Calculated properties

With DFT (PBEsol), we obtain for FrKNaSb (space group P-3m1) an E_f of -0.40 eV atom⁻¹.
Calculations on Al5P2AsSb2 (space group Imm2) with DFT (r2SCAN) yield an E_f of -0.46 eV atom⁻¹.